DFT results

| formula | case | method | remark | C 1s BE (vs. E_vac of the adsorbate-free surface, one-point calibration to experiment) [eV] |
|---|---|---|---|---|
| F-terminated amorphous HfO₂ (6.7 F nm⁻²) | C atom (bonded to 2 H, O and C) of intact adsorbed EtOH, adsorbed at an areal density of 0.84/nm² | PBEsol ΔSCF on r2SCAN+rVV10 geometries | its lab check passed, but had no case like this; one small patch, and a learned potential made the glass; the surface is metastable, as it has a lower form; a bond of the surface opens | 292.50 |